Calculated properties

We ran r²SCAN on Zr$_2$TaC$_3$ (P4/nmm) and found that its density of states within about 0.4 eV of the Fermi level is 0.222 states/eV per atom. When BaPd2Sn2 (P-1) is calculated with r²SCAN (remark: doubtful), the density of states within about 0.4 eV of the Fermi level is 0.455 states/eV per atom. We ran LDA on B1 cadmium oxide and found that its density of states within about 0.4 eV of the Fermi level is 0.279 states/eV per atom and its highest zone-centre vibration of the computed cell is 432.4 cm⁻¹. When Sn$_8$Ni$_2$AuPd (I4/mmm) is calculated with r²SCAN, the density of states within about 0.4 eV of the Fermi level is 0.395 states/eV per atom, the highest zone-centre vibration of the computed cell is 172.8 cm⁻¹ and the energy of mixing from PdNiSn4 and AuNiSn4 in the P4/mmm structure is 0.767 meV/atom. When Mg2LaSc3Zr2O2 (Fmmm) is calculated with r²SCAN, the density of states within about 0.4 eV of the Fermi level is 0.585 states/eV per atom and the highest zone-centre vibration of the computed cell is 452.2 cm⁻¹. When Al$_6$Co$_4$NbTa (I4/mmm) (-0.5% (100) biaxial strain) is calculated with BEEF-vdW, the density of states within about 0.4 eV of the Fermi level is 0.537 states/eV per atom, the energy relative to the unstrained cell is 0.695 meV/atom and the mean in-plane stress, positive in tension is -1.504 GPa. When HgSb2 (P-3m1) is calculated with HSEsol, the density of states within about 0.4 eV of the Fermi level is 0.288 states/eV per atom. When PdInAu (F-43m) is calculated with HSE12, the density of states within about 0.4 eV of the Fermi level is 0.339 states/eV per atom and the highest zone-centre vibration of the computed cell is 163.5 cm⁻¹. We ran BEEF-vdW on MnCuFe2Pt2Ni6 (I4mm) and found that its density of states within about 0.4 eV of the Fermi level is 1.018 states/eV per atom, its spin polarisation near the Fermi level is -35.93 % and its largest spin moment on one atom is 3.411 μB. We ran HSE06 on Sc$_3$SiO (Pm-3m) and found that its density of states within about 0.4 eV of the Fermi level is 0.723 states/eV per atom and its highest zone-centre vibration of the computed cell is 529.6 cm⁻¹. We ran HSE06 on InBiSbTe (P-1) and found that its density of states within about 0.4 eV of the Fermi level is 0.261 states/eV per atom. When TiGd$_3$O (P-4m2) (keeping the Gd$_3$ZrO lattice) is calculated with r²SCAN, the density of states within about 0.4 eV of the Fermi level is 0.959 states/eV per atom, the spin polarisation near the Fermi level is 2.90 % and the largest spin moment on one atom is 7.146 μB.